First-principles data

Compound & Space group & System & Functional & Site-to-site spread in ¹²¹Sb Mössbauer isomer shift (max − min) [mm/s] & Nuclear quadrupole coupling constant (NQCC) of ¹²¹Sb [mm/s] \\
\hline
CsMo$_{30}$Sb$_{12}$P$_{24}$ & No. 25 & element: Sb & r2SCAN+rVV10 & 0.62 & 16.15 \\